A Mo atom (bonded to 2 O and 2 Cl, and to 2 Al of the surface) of intact adsorbed MoO2Cl2 on bare Al(111) (coverage 0.91 per nm²) was studied in r²SCAN on r²SCAN+rVV10 geometries (remark: partly dissociated, with a bond stretched by over 18%; at best metastable, as a reacted form is lower), where its atoms-in-molecules (AIM) charge on Mo in the ground state equals 0.60 e, its Bader charge of Mo with the core hole (hole charge included) equals 0.34 e and its change in adsorbate Bader electron population from the ground state to the core-hole state (overestimates electron transfer) equals 1.06.
A surface Mo atom (bonded to 10 Mo, and to Ga and Cl of the adsorbate; 0.1 Å above the adsorbate-free surface's top heavy atom) beside reacted GaCl3 (split into Ga (on Mo) and 3 × Cl (on Mo)) on pristine Mo(110) (θ = 0.89 nm⁻²) was studied in r²SCAN on r²SCAN+rVV10 geometries (remark: other products may be lower), where its atoms-in-molecules (AIM) charge on Mo in the ground state equals 0.12 e and its Bader charge of Mo with the core hole (hole charge included) equals -0.32 e.
The P(S)–N(S) center in 2H-MoS2 (2H polytype, at the measured lattice, charge 0, atom: Mo with 1 N at 2.00 Å, 4 S at 2.37 to 2.39 Å and 1 P at 2.42 Å, 2.0 Å from the defect) was studied in r2SCAN, where its QTAIM atomic charge of Mo in the ground state equals 1.33 e and its Bader charge difference Δq of Mo (defective minus pristine crystal) equals 0.07 e.
an additional molybdenum atom in the amorphous GeSe2 matrix (0 charge state, average over supercells) was studied in r2SCAN (remark: a learned potential made the glass; the guest binds to a flaw of the glass in some cells), where its Bader charge of Mo at the start of migration equals 1.15 e, its M_tot at the migration IS equals 0.7 μB, its d_min(Mo–X), X = any atom, migration initial state equals 2.32 Å and its distortion energy of the amorphous matrix in the initial state of migration equals 3.92 eV.